Calculated properties

compound  method  shortest nearest-neighbor distance across the interface [Å]  interface dipole (ID) [eV]
HfIr3(111) [Pm-3m]/AlN(11-20) [P6_3mc]  r²SCAN+rVV10  2.14  0.658